Crystal & Space group & Case & Theory & Remark & Result \\
\hline
UReB$_4$ & Cmmm, no. 65 & (010) face, thickness t = 9.3 Å & LDA+SOC & - & E$_{vac}$ − E$_F$ 3.53 eV \\
TiAl$_3$ & I4/mmm, no. 139 & Hf on the Ti site (site 1 of 2), 25% Hf-doped & HSE06 hybrid DFT & - & DOS within ~0.4 eV of E$_F$ 0.265 states/eV per atom \\
RhNiZn$_2$ & Fm$\bar{3}$m, no. 225 & (110) face, thickness t = 4.1 Å & BLYP & - & DOS within ~0.2 eV of E$_F$ 1.142 states/eV per atom \\
ordered Cd$_{0.25}$Zn$_{0.75}$Te & Pmm2, no. 25 & - & mTASK & - & hole effective mass m$_h$* harmonically averaged over directions 0.261 m₀ \\
WMo2Cr & P4mm & Ta substituting for W, 1 in 8 & r2SCAN meta-GGA & - & energy of substitution -0.49 eV \\
Hf$_2$Fe$_3$Sn & P6$_3$/mmc, no. 194 & neutral missing Fe atom, periodic cell with 36 atoms & DFT (PBEsol) & - & DOS within ~0.4 eV of E$_F$ 0.744 states/eV per atom; spin polarisation near the Fermi level -9.81 %; maximum spin magnetic moment on a single atom 1.744 μB \\
B$_5$N$_4$P & I$\bar{4}$, no. 82 & (100) face, thickness t = 12.1 Å & mBEEF & - & ionization potential 5.50 eV \\
Ga$_7$P$_2$As$_2$Sb$_3$ & Cm, no. 8 & neutral missing Ga atom (site 6 of 7), 42-atom host supercell, chemical potentials taken from the elemental phases & MACE-MPA-0 (machine-learned potential) & - & E$_{form}$ 1.35 eV \\
FeCoPt$_2$ & I4/mmm, no. 139 & (100) face, thickness t = 9.4 Å & DFT-LDA & - & net spin moment 1.37 Bohr magnetons per atom \\
ZrPbO$_4$ & I4$_1$md, no. 109 & (110) face, thickness t = 9.8 Å & TASK & - & electron affinity (EA) 5.69 eV \\
Pd$_5$Ag & P4/mmm, no. 123 & (101) face, thickness t = 10.7 Å & HISS & - & DOS within ~0.2 eV of E$_F$ 0.695 states/eV per atom \\
LaCo$_3$Ga$_2$ & P6/mmm, no. 191 & In on the Ga site, 1 out of 12 & AM05 & doubtful: it includes the strain energy of another functional's geometry & energy of substitution 1.24 eV \\
Mg$_2$SiO$_4$ & Fddd, no. 70 & (010) face, thickness t = 4.7 Å & optB88-vdW & doubtful: it includes the strain energy of another functional's geometry & specific surface energy 0.92 J/m^2 \\
Ca$_2$MnN$_3$ & P$\bar{1}$, no. 2 & (001) face, thickness t = 17.3 Å & BEEF-vdW & doubtful: it includes the strain energy of another functional's geometry & specific surface energy 0.99 J/m^2 \\
NbO & Pm$\bar{3}$m, no. 221 & Li on the Nb site, 8.33% Li-doped & DFT-LDA & - & DOS within ~0.4 eV of E$_F$ 0.367 states/eV per atom \\
Hf$_3$Zr$_6$N & Cmc2$_1$, no. 36 & (010) face, thickness t = 8.4 Å & HSE03 & doubtful: it includes the strain energy of another functional's geometry & specific surface energy 1.88 J/m^2 \\